Simulation summary

At the CCSD(T)//ωB97X-D3(BJ) level, gaseous AlHMe (name: hydrido(methyl)aluminium) (remark: not checked against measurements) shows a vertical ionization energy of 7.38 eV, an electron affinity at the fixed neutral geometry of 0.68 eV, an adiabatic electron affinity of 1.00 eV and a vertical detachment energy of the anion of 1.25 eV.
According to B2GP-PLYP-D3(BJ)//ωB97X-D3(BJ), gaseous ZrHCl (name: chlorohydridozirconium) (remark: not checked against measurements) has a vertical ionization energy of 7.25 eV, an IE_ad of 7.02 eV, an adiabatic electron affinity of 1.05 eV and a vertical detachment energy of the anion of 1.15 eV.
At the CCSD(T)//ωB97X-D3(BJ) level, gaseous HfF3(NMe2) (name: (dimethylamido)trifluorohafnium) (remark: not checked against measurements) shows a vertical ionization energy of 9.22 eV, an adiabatic electron affinity of 0.14 eV and a vertical detachment energy of the anion of 1.61 eV.
At the ωB97M-V//ωB97X-D3(BJ) level, gaseous Zn(iBu) (name: isobutylzinc) (remark: not checked against measurements) shows a vertical ionization energy of 6.89 eV, an IE_ad of 6.74 eV, an electron affinity at the fixed neutral geometry of 0.68 eV, an adiabatic electron affinity of 0.79 eV and a vertical detachment energy of the anion of 0.88 eV.
According to PBE0-D3(BJ)//ωB97X-D3(BJ), gaseous H2O2 (name: hydrogen peroxide) has a vertical ionization energy of 11.47 eV and an IE_ad of 10.33 eV.
At the ωB97M-V//ωB97X-D3(BJ) level, gaseous Te(SiH3) (name: (silyl)tellurium) (remark: not checked against measurements) shows a vertical ionization energy of 8.71 eV, an IE_ad of 8.53 eV, an electron affinity at the fixed neutral geometry of 2.21 eV, an adiabatic electron affinity of 2.32 eV and a vertical detachment energy of the anion of 2.46 eV.
According to B2GP-PLYP-D3(BJ)//ωB97X-D3(BJ), gaseous IrCp(thf) (name: (cyclopentadienyl)(tetrahydrofuran)iridium) (remark: not checked against measurements; a ground state's spin is unsure) has a vertical ionization energy of 5.43 eV, an IE_ad of 5.17 eV, an adiabatic electron affinity (anion is a weakly bound complex of fragments) of 0.17 eV and a vertical detachment energy of the anion (weakly bound fragments) of 1.49 eV.
According to B2GP-PLYP-D3(BJ)//ωB97X-D3(BJ), gaseous GaMe(OAc) (name: (acetato)(methyl)gallium) (remark: not checked against measurements) has a vertical ionization energy of 7.56 eV, an IE_ad of 6.31 eV, an electron affinity at the fixed neutral geometry of 0.84 eV, an adiabatic electron affinity of 1.46 eV and a vertical detachment energy of the anion of 2.07 eV.
At the PBE0-D3(BJ)//ωB97X-D3(BJ) level, gaseous CoCl2(NH3) (name: amminedichlorocobalt) (remark: not checked against measurements) shows a vertical ionization energy of 9.27 eV, an IE_ad of 9.03 eV, an electron affinity at the fixed neutral geometry of 1.19 eV, an adiabatic electron affinity (anion is a weakly bound complex of fragments) of 1.53 eV and a vertical detachment energy of the anion (weakly bound fragments) of 2.71 eV.
At the r²SCAN-D4//ωB97X-D3(BJ) level, gaseous Sc(SiH3)Cl2 (name: dichloro(silyl)scandium) (remark: not checked against measurements) shows a vertical ionization energy of 8.97 eV, an adiabatic ionization energy (AIE) including structural rearrangement of the cation of 7.98 eV, an electron affinity at the fixed neutral geometry of 1.64 eV, an adiabatic electron affinity of 1.92 eV and a vertical detachment energy of the anion of 2.13 eV.
At the ωB97M-V//ωB97X-D3(BJ) level, gaseous RhCp(chd) (name: (1,3-cyclohexadiene)(cyclopentadienyl)rhodium) (remark: not checked against measurements) shows a vertical ionization energy of 7.20 eV and an IE_ad of 6.63 eV.
At the CCSD(T)//ωB97X-D3(BJ) level, gaseous AlBr (name: aluminium monobromide) shows a vertical ionization energy of 9.16 eV and an IE_ad of 9.07 eV.
According to CCSD(T)//ωB97X-D3(BJ), gaseous SiH3(OSiMe3) (name: (trimethylsiloxy)silane) (remark: not checked against measurements) has a vertical ionization energy of 10.44 eV and an IE_ad of 9.42 eV.
At the r²SCAN-D4//ωB97X-D3(BJ) level, gaseous InF3(C2H4) (name: (ethylene)trifluoroindium) (remark: not checked against measurements) shows a vertical ionization energy of 11.54 eV, an adiabatic ionization energy (AIE) including structural rearrangement of the cation of 9.98 eV, an electron affinity at the fixed neutral geometry of 0.58 eV, an adiabatic electron affinity of 2.05 eV and a vertical detachment energy of the anion of 3.26 eV.
At the r²SCAN-D4//ωB97X-D3(BJ) level, gaseous P(NMe2)3 (name: tris(dimethylamino)phosphine) (remark: not checked against measurements) shows a vertical ionization energy of 7.12 eV and an IE_ad of 6.43 eV.
According to r²SCAN-D4//ωB97X-D3(BJ), gaseous Hf(NH2)2(NMe2) (name: diamido(dimethylamido)hafnium) (remark: not checked against measurements) has a vertical ionization energy of 5.82 eV, an IE_ad of 5.64 eV, an electron affinity at the fixed neutral geometry of -0.01 eV, an adiabatic electron affinity of 0.10 eV and a vertical detachment energy of the anion of 0.33 eV.
At the B2GP-PLYP-D3(BJ)//ωB97X-D3(BJ) level, gaseous Mo(CO)5(PMe3) (name: pentacarbonyl(trimethylphosphine)molybdenum) (remark: not checked against measurements) shows a vertical ionization energy of 7.88 eV and an IE_ad of 7.63 eV.
According to ωB97M-V//ωB97X-D3(BJ), gaseous i-Si4H10 (name: isotetrasilane) has a vertical ionization energy of 9.84 eV and an IE_ad of 8.93 eV.
At the CCSD(T)//ωB97X-D3(BJ) level, gaseous BBr2I (name: dibromoiodoborane) shows a vertical ionization energy of 9.82 eV and an IE_ad of 9.72 eV.
At the r²SCAN-D4//ωB97X-D3(BJ) level, gaseous Si(NMe2)4 (name: tetrakis(dimethylamino)silane) (remark: not checked against measurements) shows a vertical ionization energy of 6.87 eV and an IE_ad of 6.76 eV.
At the PBE0-D3(BJ)//ωB97X-D3(BJ) level, gaseous GeF2Br (name: bromodifluorogermyl radical) (remark: not checked against measurements) shows a vertical ionization energy of 10.36 eV, an IE_ad of 9.22 eV, an electron affinity at the fixed neutral geometry of 2.90 eV, an adiabatic electron affinity of 3.71 eV and a vertical detachment energy of the anion of 4.26 eV.
At the PBE0-D3(BJ)//ωB97X-D3(BJ) level, gaseous TaCl2(OMe) (name: dichloro(methoxo)tantalum) (remark: not checked against measurements) shows a vertical ionization energy of 6.92 eV, an IE_ad of 6.81 eV, an electron affinity at the fixed neutral geometry of 0.55 eV, an adiabatic electron affinity of 0.75 eV and a vertical detachment energy of the anion of 1.00 eV.
According to PBE0-D3(BJ)//ωB97X-D3(BJ), gaseous Ru(allyl)2(CO)2 (name: bis(allyl)dicarbonylruthenium) (remark: not checked against measurements) has a vertical ionization energy of 8.25 eV, an IE_ad of 7.57 eV, an adiabatic electron affinity (AEA) for forming the rearranged anion of 0.37 eV and an E(neutral) − E(anion) at the rearranged anion geometry of 1.72 eV.
At the PBE0-D3(BJ)//ωB97X-D3(BJ) level, gaseous Rh(CO) (name: carbonylrhodium) (remark: not checked against measurements) shows a vertical ionization energy of 7.89 eV, an IE_ad of 7.79 eV, an electron affinity at the fixed neutral geometry of 0.96 eV, an adiabatic electron affinity of 1.17 eV and a vertical detachment energy of the anion of 1.30 eV.